Computed values

compound & system & theory & remark & filled Kohn-Sham level of H relative to the conduction band minimum (charge -1) [eV] \\
\hline
H at an interstitial site of a-InGaSnZnO (In:Ga:Sn:Zn = 2:1:1:2) & mean over sites & hybrid DFT (HSE06) & a learned potential made the glass; probably too shallow; leaves out levels buried in the valence band, so may be too shallow & -1.89 \\
interstitial hydrogen in amorphous indium tin zinc oxide (In:Sn:Zn = 1:1:1) & mean over sites & DFT (r2SCAN) & a learned potential made the glass; probably too shallow; leaves out levels buried in the valence band, so may be too shallow & -0.76 \\